{"compound": "Ge1 S1 Se1", "system": "2D form, -1.2% uniaxial strain in its plane, at right angles to a shortest lattice vector", "method": "hybrid DFT (HSE06)", "remark": "doubtful", "CBM depth below vacuum [eV]": 5.52}
{"compound": "La2CH2", "space_group": "I-4m2", "system": "at 6 GPa", "method": "LAK", "mean atomic volume [Å^3/atom]": 22.9}
{"compound": "Se1 Te3 V2", "space_group": "P3m1", "method": "DFT (LDA)", "magnetization M [Bohr magnetons per atom]": 0.28}
{"compound": "C1 N2 Nb2 V1", "space_group": "P-3m1", "method": "DFT (PBE)", "electronic DOS in a window of about ±0.2 eV centered on the Fermi energy [states/eV per atom]": 0.644, "spin polarization near EF [%]": 20.91, "largest local spin magnetic moment μ_spin [Bohr magnetons]": 0.603, "direction-averaged ωp [eV]": 6.302, "ħω_p,ab [eV]": 6.316, "bare c-axis plasma frequency ωp,c [eV]": 6.275}
{"compound": "Bi2 Fe1 O6 Ru1", "space_group": "R3", "method": "DFT (r2SCAN)", "mean atomic volume [Å^3/atom]": 12.5}
{"compound": "Ba1 H3 Li1", "space_group": "Pm-3m", "method": "DFT (PBEsol)", "lattice constant a [Å]": 3.958, "theoretical density [g/cm3]": 3.945, "mean NN distance [Å]": 2.143, "measured": "a = 4.023 Å (inverse cubic perovskite, 298 K, XRD), density 3.756 g/cm³ (perovskite, X-ray powder diffraction)"}
{"compound": "Nb1 S2 Se2 W1", "space_group": "P3m1", "method": "MS2", "electronic DOS in a window of about ±0.2 eV centered on the Fermi energy [states/eV per atom]": 0.450}
{"compound": "Mo1 O12 W3", "space_group": "Amm2", "system": "+2.4% uniaxial strain along [010], other dimensions held", "method": "PET-MAD-S 1.6 (machine-learned potential)", "strain energy [meV per atom]": 7.285, "stress along the uniaxial loading direction (positive for tension) [GPa]": 6.890}